Computed values

- PbSc₂HfO₆ (P4/mmm): DFT-PBEsol CBM effective mass 0.37 m_e